Task: estimate the r²SCAN+rVV10 result for the (100) face of GaCoAgO3 (No. 31) (4.0 Å thin film).
Answer: D(E) averaged from about 0.2 eV below to about 0.2 eV above EF 0.265 states/eV per atom, spin polarisation of the electronic states near the Fermi level -71.23 % and largest single-site spin moment (m_max) 2.422 Bohr magnetons

Q: What does DFT-PBEsol give for the (100) surface of Li2Sn5 (P4/mbm) (5.1 Å film)?
A: The D(E) averaged from about 0.2 eV below to about 0.2 eV above EF is 0.442 states/eV per atom.

Q: What does DFT-PBEsol give for TaSiC2 (P3m1)?
A: The D(E) averaged from about 0.2 eV below to about 0.2 eV above EF is 0.484 states/eV per atom and the average electron speed at the Fermi level is 3.347 10⁵ m/s.

Q: What does WC give for the (010) face of PdTiSi2 (No. 26) (14.3 Å thin film)?
A: The D(E) averaged from about 0.2 eV below to about 0.2 eV above EF is 0.580 states/eV per atom.

Task: estimate the DFT-r2SCAN result for the (001) face of CrCoSi2 (No. 4) (4.5 Å thin film).
Answer: D(E) averaged from about 0.2 eV below to about 0.2 eV above EF 0.513 states/eV per atom, spin polarisation of the electronic states near the Fermi level 3.39 % and largest single-site spin moment (m_max) 2.873 Bohr magnetons

Task: estimate the DFT-r2SCAN result for the (100) surface of Ni2InBi (Pmn21) (6.0 Å film).
Answer: D(E) averaged from about 0.2 eV below to about 0.2 eV above EF 0.638 states/eV per atom

Q: What does PBEsol+D3(BJ) give for the (110) face of alpha-Al (12.8 Å thin film) (remark: doubtful)?
A: The D(E) averaged from about 0.2 eV below to about 0.2 eV above EF is 0.433 states/eV per atom.

Task: estimate the DFT (LDA) result for a (010) thin film of WGeSi (~8 Å thick ({001} of the parent tetragonal lattice)).
Answer: D(E) averaged from about 0.2 eV below to about 0.2 eV above EF 0.590 states/eV per atom

Task: estimate the DFT-PBE result for the (001) face of beta-FeB (7.9 Å thin film).
Answer: D(E) averaged from about 0.2 eV below to about 0.2 eV above EF 0.651 states/eV per atom, spin polarisation of the electronic states near the Fermi level -38.80 % and largest single-site spin moment (m_max) 1.896 Bohr magnetons

Task: estimate the DFT (LDA) result for a sheet of NbWO4 (Cm) (1 layer).
Answer: D(E) averaged from about 0.2 eV below to about 0.2 eV above EF 0.326 states/eV per atom

Task: estimate the DFT-PBE result for the (100) face of Ni2YB2C (No. 139) (7.1 Å thin film).
Answer: D(E) averaged from about 0.2 eV below to about 0.2 eV above EF 0.507 states/eV per atom

Q: What does DFT-r2SCAN give for the (11-20) face of NiPd2IrSi2 (No. 156) (7.9 Å thin film)?
A: The D(E) averaged from about 0.2 eV below to about 0.2 eV above EF is 0.508 states/eV per atom.

Q: What does DFT (LDA) give for the (111) face of L12 Al3Sc (9.4 Å thin film) (remark: doubtful)?
A: The D(E) averaged from about 0.2 eV below to about 0.2 eV above EF is 0.500 states/eV per atom.

Q: What does DFT (LDA) give for the (0001) surface of hcp Ag (P63/mmc) (4.7 Å film) (remark: doubtful)?
A: The D(E) averaged from about 0.2 eV below to about 0.2 eV above EF is 0.298 states/eV per atom.

Task: estimate the PW91 result for the (110) face of Fe (No. 225) (3.6 Å thin film) (remark: doubtful).
Answer: D(E) averaged from about 0.2 eV below to about 0.2 eV above EF 2.414 states/eV per atom

Task: estimate the PBEsol+D3 result for the (10-10) face of CuAl2 (No. 164) (14.7 Å thin film) (remark: doubtful).
Answer: D(E) averaged from about 0.2 eV below to about 0.2 eV above EF 0.371 states/eV per atom

Q: What does optB88-vdW give for the (100) face of Pt2GeSi (No. 31) (7.3 Å thin film)?
A: The D(E) averaged from about 0.2 eV below to about 0.2 eV above EF is 0.435 states/eV per atom.

Task: estimate the DFT-PBE result for a (001) thin film of NiH (around 7 angstroms thick, outermost nickel swapped out for lithium).
Answer: D(E) averaged from about 0.2 eV below to about 0.2 eV above EF 0.299 states/eV per atom

Task: estimate the DFT-PBEsol result for the (11-20) surface of NbVC (P3m1) (6.0 Å film).
Answer: D(E) averaged from about 0.2 eV below to about 0.2 eV above EF 0.960 states/eV per atom

Q: What does WC give for a (001) thin film of TiC (ca. 9 Å thick)?
A: The D(E) averaged from about 0.2 eV below to about 0.2 eV above EF is 0.172 states/eV per atom.

Q: What does DFT-PBEsol give for NiPdCoMn (No. 25) (remark: doubtful)?
A: The D(E) averaged from about 0.2 eV below to about 0.2 eV above EF is 0.861 states/eV per atom.

Task: estimate the DFT-PBE result for the (110) surface of TiGeSi (F222) (6.4 Å film).
Answer: D(E) averaged from about 0.2 eV below to about 0.2 eV above EF 0.482 states/eV per atom

Task: estimate the DFT-PBEsol result for a (110) thin film of InCu2La (around 7 angstroms thick, outermost indium swapped out for palladium).
Answer: D(E) averaged from about 0.2 eV below to about 0.2 eV above EF 0.468 states/eV per atom

Q: What does PBE+D3(BJ) give for SnCuO2 (No. 99)?
A: The D(E) averaged from about 0.2 eV below to about 0.2 eV above EF is 0.436 states/eV per atom and the average electron speed at the Fermi level is 3.267 10⁵ m/s.